Simulation summary

With r2SCAN meta-GGA, we obtain for the (001) face of LiAgF4 (P21/c, #14) (8.1 Å thick layer) an E_vac − E_CBM of 7.7 eV.